Simulation summary

Rh3Pt (100) surface [I4/mmm], 3.8-Å-thick slab by vdW-DF-C09 => N(E) within ~0.2 eV of EF 2.249 states/eV per atom
Pt2CuZn [R-3m], (11-20) surface, 5.5 Å film by HSE06 hybrid DFT => N(E) within ~0.2 eV of EF 0.272 states/eV per atom
CaY2Ag6 (10-10) surface [P6/mmm], 7.0-Å-thick slab by r²SCAN+SOC => N(E) within ~0.2 eV of EF 0.515 states/eV per atom
Zn2In3, (100) film, about 11 Å thick by HSE06 hybrid DFT => N(E) within ~0.2 eV of EF 0.377 states/eV per atom